r2SCAN on HSE06 geometries predicts that the point defect Hg_Hf in monoclinic HfO2 in P2_1/c (charge -3, spin 1/2, about C1 symmetry, nucleus: O with 2 Hf at 1.93 to 2.02 Å and 1 Hg at 2.31 Å, 2.31 Å from the atom with the most spin) (remark: this charge is never the stable one) has a quadrupole coupling eQVzz/h of ¹⁷O of -0.78 MHz and a net spin on the atom (in its Voronoi cell) of 0.056 electrons.
r2SCAN on HSE06 geometries predicts that the point defect Tc_Mg in MgO (charge +3, spin 1, about D4h symmetry, nucleus: O with 6 Mg at 2.08 to 2.14 Å, 3.6 Å from the atom with the most spin, mean of 8 alike) has a quadrupole coupling eQVzz/h of ¹⁷O of -0.20 MHz and a net spin on the atom (in its Voronoi cell) of -0.001 electrons.
r2SCAN on HSE06 geometries predicts that the Ga_Al–C_O pair in corundum (Al2O3) (charge +1, spin 1/2, about C1 symmetry, nucleus: O with 1 C at 1.52 Å and 3 Al at 1.86 to 2.08 Å, 1.52 Å from the atom with the most spin) (remark: this charge is never the stable one) has a quadrupole coupling eQVzz/h of ¹⁷O of -8.81 MHz and a net spin on the atom (in its Voronoi cell) of 0.041 electrons.
r2SCAN on HSE06 geometries gives the point defect Os_Zr in m-ZrO2 (charge +3, spin 1/2, about C1 symmetry, nucleus: O with 1 Os at 1.94 Å and 3 Zr at 2.25 to 2.41 Å, 1.94 Å from the atom with the most spin) a quadrupole coupling eQVzz/h of ¹⁷O of -5.96 MHz and a net spin on the atom (in its Voronoi cell) of 0.050 electrons.
HSE06 gives the point defect Ti_Y in cubic Y2O3 (charge +2, spin 1/2, on the Y site with 6 O at a mean 2.28 Å, about C1 symmetry, nucleus: O with 4 Y at 2.21 to 2.38 Å, 2.75 Å from the atom with the most spin) (remark: the sign means little, as η is near 1) a quadrupole coupling eQVzz/h of ¹⁷O of -1.22 MHz and a field-gradient asymmetry η of 0.90.
r2SCAN on HSE06 geometries gives the point defect Cr_Ti in anatase TiO2 in I4_1/amd (charge +2, spin 1, about Cs symmetry, nucleus: O with 1 Cr at 1.62 Å and 2 Ti at 2.18 to 2.30 Å, 1.62 Å from the atom with the most spin) (remark: a lower, rearranged state exists; the ground state is unsure) a quadrupole coupling eQVzz/h of ¹⁷O of 1.25 MHz and a net spin on the atom (in its Voronoi cell) of -0.130 electrons.
r2SCAN on HSE06 geometries predicts that the Zr_Si–P_Si pair in α-quartz SiO2 in P3_221 (charge 0, spin 1/2, about C1 symmetry, nucleus: O with 1 P at 1.60 Å and 1 Si at 1.63 Å, 1.6 Å from the atom with the most spin) (remark: this charge is never the stable one) has a quadrupole coupling eQVzz/h of ¹⁷O of -7.10 MHz and a net spin on the atom (in its Voronoi cell) of 0.034 electrons.
r2SCAN on HSE06 geometries gives the V_O–Li_Ga pair in β-Ga2O3 (charge +1, spin 1/2, on the Ga site with 4 O at a mean 1.84 Å and the O site with 3 Ga at a mean 1.91 Å, about C1 symmetry, nucleus: O with 3 Ga at 1.86 to 1.90 Å, 2.9 Å from the atom with the most spin) a quadrupole coupling eQVzz/h of ¹⁷O of 5.83 MHz and a net spin on the atom (in its Voronoi cell) of 0.036 electrons.
r2SCAN on HSE06 geometries predicts that La on Zr's site next to W on Hf's site in HfZrO4 in Pc (polar orthorhombic phase, Hf and Zr in alternate (001) planes, charge -1, spin 1, about C1 symmetry, nucleus: O with 1 W at 2.06 Å, 2 Zr at 2.14 to 2.25 Å and 1 Hf at 2.26 Å, 2.06 Å from the atom with the most spin) has a quadrupole coupling eQVzz/h of ¹⁷O of -2.71 MHz and a net spin on the atom (in its Voronoi cell) of 0.071 electrons.
r2SCAN on HSE06 geometries gives Y on Ge's site in rutile GeO2 in P42/mnm (charge +1, spin 1, about C2v symmetry, nucleus: O with 2 Ge at 1.94 to 1.98 Å and 1 Y at 2.32 Å, with the most spin, mean of 2 alike) a quadrupole coupling eQVzz/h of ¹⁷O of -7.70 MHz and a net spin on the atom (in its Voronoi cell) of 0.618 electrons.
r2SCAN on HSE06 geometries gives the Hf_La–Hf_La pair in hexagonal La2O3 (charge -1, spin 1/2, about C1 symmetry, nucleus: O with 4 La at 2.32 to 2.39 Å, 4.5 Å from the atom with the most spin) (remark: this charge is never the stable one; the cell is far too small for this state) a quadrupole coupling eQVzz/h of ¹⁷O of 0.77 MHz and a net spin on the atom (in its Voronoi cell) of 0.064 electrons.